gas-phase dissociation ZrCp2Me2 → ZrCpMe2 + Cp
functional: r2SCAN-D4//ωB97X-D3(BJ)
remark: not checked against measurements
bond dissociation energy at 0 K: 4.12 eV

Co(0001) clean surface, reaction H2 → H* + H* (dissociative adsorption), 0.84 nm² surface cell
functional: r2SCAN+rVV10
Bader atomic charge Q(Co) of the reacting atom in the transition-state structure: -0.07 e

gas-phase dissociative electron attachment e⁻ + GeH2(PMe3) → GeH(PMe3)⁻ + H
functional: ωB97M-V//ωB97X-D3(BJ)
remark: not checked against measurements
thermochemical threshold at 0 K: 2.64 eV

CH₃CH₂CH₃ adsorbate on the silicon-terminated (112) face of tetragonal-phase MoSi₂
functional: rev-vdW-DF2
remark: this method missed its lab check on binding energies
adsorption Gibbs free energy ΔG_ads(T, p) at T = 200 °C and p = 10 Pa, harmonic approximation: 0.75 eV
adsorption Gibbs free energy ΔG_ads(T, p) at T = 300 °C and p = 10 Pa, harmonic approximation: 0.96 eV
adsorption Gibbs free energy ΔG_ads(T, p) at T = 400 °C and p = 10 Pa, harmonic approximation: 1.17 eV

dissociation of adsorbed MoO₂F into adsorbed MoO₂ and F on C-precovered Mo(110) (7.1 C atoms per nm²), surface cell area 1.12 nm²
functional: r2SCAN+rVV10//rev-vdW-DF2
remark: this method puts whole depositions too far uphill; the surface itself rearranges; the layer rearranges into a higher form than its reference, and a lower one may exist; the layer has a lower arrangement that the search missed; the search may have missed a lower arrangement of the layer; may include a further rebuilding of the surface
surface reaction energy ΔE, each adsorbate in its own cell: -0.96 eV

dissociation of CH₃N* into CH₃* and N* on the Si-terminated HfSi(210) surface (lattice parameters b < c < a)
functional: harmonic transition-state theory on RPBE//rev-vdW-DF2
log10 of the forward rate coefficient in s⁻¹ at 200 °C: -4.1
log10 of the forward rate coefficient in s⁻¹ at 300 °C: -1.0
log10 of the forward rate coefficient in s⁻¹ at 400 °C: 1.2
300 °C reverse rate constant per site at unit coverages, log10(k/s⁻¹): 2.2

AlN, manganese dopant on an aluminum site, charge state -1, 5 unpaired electrons
functional: HSE06 hybrid DFT
distance between Mn and its 3 nearest N neighbours: 2.05 Å
longitudinal force constant ΦL(Mn–N) for the 3 N atoms nearest to Mn: 7.2 eV/Å²
Mn–N distance (4th nearest N atom): 2.07 Å
bond-stretching force constant k between Mn and its 4th closest N atom: 5.8 eV/Å²

zirconium-doped wurtzite Zn₀.₆₇Mg₀.₃₃O (4.17% of the cation sites) with 4.17% compensating cation vacancies, stress-free, Zn₂₈Mg₁₆Zr₂O₄₈ SQS supercell, one configuration
functional: r2SCAN+rVV10
remark: not checked against measurements
longitudinal acoustic velocity along c (open circuit): 5.65 km s⁻¹

Ti₂N (P4₂/mnm, #136), vacancy-assisted cobalt migration, on the Ti sublattice, in a pair with one Ti vacancy
functional: HSE06 on r2SCAN geometries
remark: not checked against measurements; a hybrid on so coarse a k-mesh is unreliable in a metal; activation energies built on it missed their lab check
Em (3D): 2.32 eV

zircon-type HfSiO₄, hafnium-site vacancy, most favourable atomic arrangement for each defect charge
functional: HSE06 hybrid DFT
remark: not checked against measurements
lowest eigenvalue of the elastic dipole tensor in charge state 0 (positive for lattice expansion): -1.0 eV
intermediate principal elastic dipole component, charge 0 (sign convention: positive = expansive): 9.4 eV
maximum eigenvalue of the elastic dipole tensor Pij for q = 0 (positive = expansive): 11.0 eV

gas-phase reaction SiH3N(CH3)2 → SiH3NCH3 + CH3
functional: a collision-limit estimate on PBE0-D3(BJ) with Lindemann falloff
remark: not checked against measurements
log10 of the upper limit to the rate constant in s⁻¹ at 300 °C in 100 Pa of N₂: -12.0

bare RuAl(110) surface, Si atom (in C4H11NSi; bonded to H and N, and to 2 Ru and Al of the surface) of reacted SiH3(NEt2) (split into C4H11NSi (on Al and Ru) and 2 × H (on Ru)), surface concentration Γ = 1.00 nm⁻²
functional: r2SCAN on r2SCAN+rVV10 geometries
remark: other products may be lower
Si Bader charge (ground state): 1.66 e
Bader charge on Si in the core-hole state, including the charge of the hole: 0.65 e
adsorbate Bader electron gain in the core-hole state (overstates charge transfer): 1.53

a-InGaZnO₄ (6.9 OH/nm²), Zn atom (in HOZn; bonded to O, and to 3 O of the surface) of the adsorbed product of the step O-ZnEt* + H2O → O-Zn(OH)* + C2H6 (earlier: ZnEt2 binds at O-H and loses Et as C2H6), surface concentration Γ = 0.86 nm⁻²
functional: HSE06 ΔSCF on r2SCAN+rVV10 geometries
remark: its lab check passed, but had no case like this; one small patch, and a learned potential made the glass; the surface is metastable, as it has a lower form; the product may have lower forms
zinc 2p3/2 core-electron binding energy shift (ΔCEBE) from the same level in the substrate: 1.00 eV

the gas-phase dissociative ionization e⁻ + SiF3(hfac) → SiF2(hfac) + F⁺ + 2 e⁻, hfac: hexafluoroacetylacetonato
functional: B2GP-PLYP-D3(BJ)//ωB97X-D3(BJ)
remark: not checked against measurements
thermochemical threshold at 0 K: 21.87 eV

gaseous ZrF4(PMe3), name: tetrafluoro(trimethylphosphine)zirconium
functional: r2SCAN-D4//ωB97X-D3(BJ)
remark: not checked against measurements; the ion is at best metastable
VDE of the anion: 0.89 eV

an N vacancy near the interface of Si3N4 on the polar faces of GaN, 3.3 Å into the GaN from interface 2, the N face, (000-1), of GaN against Si3N4, at a site bonded to 4 Ga
functional: HSE06 hybrid DFT
remark: one site in one model; this method missed its lab check
Fermi level above the amorphous Si₃N₄ VBM at which charge states +1 and 0 have equal formation energy: 2.64 eV
E_CBM(a-Si₃N₄) − ε(+1/0): 1.80 eV
(0/-1) charge transition level above the VBM of GaN: 2.98 eV
CTL (0/-1) depth below the GaN CBM: 0.23 eV
Fermi level above the amorphous Si₃N₄ VBM at which charge states 0 and -1 have equal formation energy: 2.72 eV
E_CBM(a-Si₃N₄) − ε(0/-1): 1.72 eV

adsorbed HI on amorphous SiO₂ at an OH coverage of 4.1 groups per nm², molecular adsorption, coverage 0.69 nm⁻²
functional: RPBE-D3//r2SCAN+rVV10
remark: the same calculation in r2SCAN+rVV10 missed its lab check; one small patch, and a learned potential made the glass; the surface is metastable, as it has a lower form
adsorption energy (negative if bound): -0.43 eV

fragmentation of surface-bound Mo(HCl)NCl₂ into surface-bound MoNCl₂ and HCl on the (001) face of beta-Mo₂N terminated by molybdenum and nitrogen
functional: r2SCAN+rVV10//rev-vdW-DF2
remark: this method puts whole depositions too far uphill; a bond is so stretched that an adsorbate may be little more than its pieces
surface reaction energy ΔE, each adsorbate in its own cell: 0.03 eV

Si(001)-(2×1) surface terminated with hydrogen except at the reaction site, band of the rock of GeH3 bonded to Ge (2 modes per cell) at the reacting site after the step GeH4(g) → GeH3* + H* (at the two atoms of one dimer (bare Ge and bare Ge)), cell area 2.4 nm²
functional: r2SCAN+rVV10
remark: the product may have lower forms
ω_harm (lowest mode of the band): 452 cm⁻¹
highest harmonic frequency in the band: 458 cm⁻¹

amorphous mixed oxide of indium, gallium and zinc in the atomic proportions 1:1:2, In atom (with a share of the trapped electrons; neighbours O at 2.14, 2.14, 2.39 and 2.46 Å; nearest metal Zn at 2.60 Å; 1.85 Å from the defect) at an O vacancy holding one H (charge -1; as H on metal; the missing O was bonded to 2 In and 2 Zn; nearest metals Zn at 1.6 Å, In at 1.9 Å, Zn at 2.3 Å, In at 2.8 Å and Zn at 3.5 Å)
functional: HSE06 on r2SCAN geometries
remark: such values missed their lab check, which had only other elements; a learned potential made the glass; metals trap two of the electrons, and in HSE06 such forms are almost never as stable as charge +1
¹¹⁵In nuclear quadrupole coupling constant (C_Q): -382 MHz
asymmetry ηQ of the quadrupole coupling tensor: 0.88

amorphous Al2O3 with 7.2 OH per nm², reaction [C6H4N3]* + MoO2Cl2 → Cl* + [C6H4N3]MoO2Cl at a full inhibitor layer of benzotriazole (bound by benzotriazole + OH* → C6H4N3* + H2O; 3.6 per nm²), 1.11 nm² cell
functional: rev-vdW-DF2//r2SCAN+rVV10
remark: not checked against measurements; one patch of a glass that a learned potential made; the slab has a lower form
ΔE_rxn (separated reactants → adsorbed products): 0.04 eV
net reaction energy with reactants and products at infinite separation: 0.82 eV

an isolated pair of neutral In and Lu atoms, lowest electronic state found, head-on collision, by centre-of-mass energy
functional: scalar-relativistic PBE0
remark: not checked against measurements
closest-approach distance at 1000 eV: 0.727 Å
closest-approach distance at 3000 eV: 0.536 Å

gas-phase reaction Ag(NEtMe) → Ag(NHMe) + C2H4
functional: CCSD(T)//PBE0-D3(BJ)
remark: not checked against measurements
reaction enthalpy at 298 K: 82.8 kJ/mol

gas-phase dissociation SnEt2 → SnEt + C2H5
functional: ωB97M-V//ωB97X-D3(BJ)
remark: not checked against measurements
bond dissociation energy at 0 K: 2.15 eV

surface reaction Ta(NH₂)I₂(a) → Ta(NH)I₂(a) + H(a) on the N termination of ε-TaN(101̄1)
functional: rev-vdW-DF2
N-H bond length in the transition state (breaking bond): 1.18 Å
TS imaginary mode frequency with a frozen slab (absolute value): 261 cm⁻¹
net Bader charge on the adsorbate in the activated complex: -0.25 e
zero-point vibrational energy correction to the forward reaction barrier: -0.14 eV

N on O's site in amorphous In-Ga oxide (In:Ga = 1:5), at an O site originally bonded to Ga at 1.84 Å, Ga at 1.90 Å, Ga at 1.98 Å
functional: HSE06 (relaxed in HSE06)
remark: a learned potential made the glass; not checked against measurements, and a related check on crystals missed; one site in one model; includes a lasting rearrangement of the glass
O vacancy filling energy relative to ½N₂ (q = 0 empty, q = -1 filled, EF at the CBM, negative if exothermic): -0.46 eV
O vacancy filling energy relative to ½N₂ (q = +2 empty, q = -1 filled, EF at the CBM, negative if exothermic): -0.87 eV

reaction Ru(cymene)(chd)* + O* → Ru(cyclo[CH2CHCHCHCHCH])(cymene)* + OH* on Ru(10-11), chd: 1,3-cyclohexadiene, cymene: p-cymene
functional: rev-vdW-DF2
remark: this method missed its lab check
reaction barrier referenced to the separately adsorbed reactants: 1.86 eV

layered hexagonal (held flat) Al0.75Sc0.25N with Gd on 8.33% of the cation sites, stress-free, one quasi-random Al32Sc12Gd4N48 cell
functional: HSE06 on r2SCAN+rVV10 geometries
remark: this method missed its lab check; 4f levels left out
calculated band gap Eg (counting any defect levels): 2.66 eV

surface reaction AlH(CH₃)₂Cl(ads) + Ti(CH₃)Cl₂(ads) → Al(CH₃)₂Cl(ads) + TiH(CH₃)Cl₂(ads) on Al-terminated Al₃Ti(110)
functional: harmonic transition-state theory on r2SCAN+rVV10//rev-vdW-DF2
remark: the same calculation in rev-vdW-DF2 missed its lab check on barriers; may include the slab's own magnetism; the program warned about an electronic state; only an estimate, as no saddle converged
log10 of the forward rate coefficient in s⁻¹ per surface site at 200 °C, for unit coverages of the reactants: 1.8
log10 of the forward rate coefficient in s⁻¹ per surface site at 300 °C, for unit coverages of the reactants: 3.7
log10 of the forward rate coefficient in s⁻¹ per surface site at 400 °C, for unit coverages of the reactants: 4.9

vacuum-separated HfO₂ (001) slab containing 6 cation planes and constructed from the tetragonal structure (space group P42/nmc), orientation given for a 3.6 × 3.6 × 5.2 Å bulk cell, each surface carrying 3 adsorbed H₂O per 25 Å²
functional: r2SCAN+rVV10
remark: not checked against measurements; the film left that phase as it relaxed, and what it became depends on the search; some molecules are loosely bound and turn easily; sensitive to the arrangement of H
effective coordination number (ECN) in cation layer 1, counting from the face with higher E_vac: 6.7
effective coordination number (ECN) in cation layer 2, counting from the face with higher E_vac: 6.7
effective coordination number (ECN) in cation layer 3, counting from the face with higher E_vac: 6.7
effective coordination number (ECN) in cation layer 4, counting from the face with higher E_vac: 6.7
effective coordination number (ECN) in cation layer 5, counting from the face with higher E_vac: 6.7
effective coordination number (ECN) in cation layer 6, counting from the face with higher E_vac: 6.7

Si in place of one W atom 5.1 Å below the Si-terminated tetragonal WSi2(112) surface
functional: r2SCAN+rVV10 on rescaled rev-vdW-DF2 geometries
remark: the same calculation in rev-vdW-DF2 missed its lab check on pure metals
Si_W defect formation energy with chemical potentials from solid Si and solid W: 4.02 eV

Br⁻ + InH₂ dissociation channel of isolated InH₂Br⁻
functional: ωB97M-V//ωB97X-D3(BJ)
remark: not checked against measurements
0 K dissociation energy: 1.50 eV